Crystal	Symmetry	Method	Result
B1 C2 Sc2	I4/mmm, tetragonal	r2SCAN	density 3.50 g/cm³; energy above competing phases -21 meV/atom; cohesive energy 6.59 eV/atom; states at Fermi level 0.35 per eV per atom
L21 Ni2MnIn	-	r2SCAN	density 8.71 g/cm³; energy above competing phases 49 meV/atom; cohesive energy 3.94 eV/atom; states at Fermi level 0.83 per eV per atom
lutetium magnesium hafnium nitride Lu2MgHfN4	I4/mmm, tetragonal	r2SCAN	density 10.26 g/cm³; energy above competing phases 35 meV/atom; cohesive energy 6.33 eV/atom
LiMg4Cd2AlTe8	I-4m2	r2SCAN+rVV10	density 4.38 g/cm³; energy above competing phases 31 meV/atom; cohesive energy 3.03 eV/atom